Simulation summary

According to DD-PBE0 on HSE06 geometries, P replacing Al (P_Al) in aluminium nitride (charge -1, spin 1/2, about Cs symmetry, nucleus: Al with 4 N at 1.87 to 1.90 Å, 6.63 Å from the atom with the most spin, mean of 2 alike) (remark: this charge is never the stable one) has a ²⁷Al quadrupolar coupling constant of 2.03 MHz and a N↑ − N↓ in the atom's Voronoi cell of 0.002 electrons.